Computed values

* Al$_{2}$RhCo in P4/mmm, (110) surface plane, 10.4 Å film: GGA-PBE γ$_{surf}$ 1.95 J/m2
* W$_{4}$Se$_{7}$Te in P3m1, I$_{\mathrm{Se}}$ defect (site 2 of 7), 1 in 28: GFN1-xTB (tight binding) calculated widest DOS gap near the Fermi level E$_{F}$ 0.431 eV, calculated E$_{gap}$ (HOMO-LUMO) 0.000 eV
* CuNi$_{2}$Ru$_{2}$ in C2/m: GGA-PBEsol cell volume per atom 11.9 Å³ per atom
* CrF2 in P21/c, O substituting for F, under -1.2% of biaxial strain in the (100) plane, 6.25% O: GGA-PBE cell spin magnetic moment 31 μ_B, largest atomic spin magnetic moment 4.045 μ_B
* GeSiO4 in C2221, In substituting for Ge, 1 in 4: GGA-PBEsol substitutional energy 3.52 eV
* Te$_{11}$Se in C2: PBE+D3(BJ) cell volume per atom 31.5 Å³ per atom
* InGaAsSb in P3m1, neutral V$_{\mathrm{Ga}}$ defect (next to 4 As), 36-atom cell, from the pure elements: r2SCAN+rVV10 (remark: doubtful: it includes the strain energy of another functional's geometry) formation energy E$_{f}$ 3.32 eV
* ε-Fe2N-type W$_{2}$C, neutral C$_{\mathrm{i}}$ defect, 27-atom cell, C-rich: PET-MAD-S 1.6 (machine-learned potential) formation energy E$_{f}$ 1.19 eV